When MoO2Cl2 adsorbed on bare Ti(0001) (coverage 0.84 per nm², intact) is calculated with r²SCAN+rVV10 (remark: partly dissociated, with a bond stretched by over 18%; the slab's magnetism is unchecked; the slab's magnetism is probably much exaggerated), the shortest bond from adsorbate Mo to surface Ti is 2.43 Å, the shortest bond from adsorbate Cl to surface Ti is 2.55 Å, the shortest bond from adsorbate O to surface Ti is 1.95 Å, the largest Mo-O bond length change, adsorbed minus free molecule is 0.430 Å and the largest Mo-Cl bond length change, adsorbed minus free molecule is 0.242 Å.